At the r²SCAN level, a HfV2B6(10-10) slab [#191] (4.6 Å thick film) shows a γ_surf of 3.67 J/m².
At the HISS level, a CaAgGe2(110) slab [#62] (9.2 Å thick film) (remark: doubtful: it includes the strain energy of another functional's geometry) shows a γ_surf of 0.86 J/m².
According to LDA, the (110) surface of Ag2Cu3Al [P2/m] (9.4 Å film) (remark: doubtful: it includes the strain energy of another functional's geometry) has a γ_surf of 1.45 J/m².
At the HSE level, the (001) surface of TlCl (thallous chloride) [#225] (19.0 Å thick film) shows a γ_surf of 0.05 J/m².
According to r²SCAN, a CaRuBN(100) slab [#129] (7.1 Å thick film) has a γ_surf of 1.79 J/m².
According to HSE03, the (010) surface of RuAl2 [Fddd] (10.0 Å film) (remark: doubtful: it includes the strain energy of another functional's geometry) has a γ_surf of 2.66 J/m².
According to GGA-PBEsol, the (101) surface of Co3Pt2Al [P4/mmm] (10.4 Å film) has a γ_surf of 2.37 J/m².
At the optB88-vdW level, a Ba2Y2Ge2O(100) slab [#139] (11.6 Å thick film) (remark: doubtful: it includes the strain energy of another functional's geometry) shows a γ_surf of 1.19 J/m².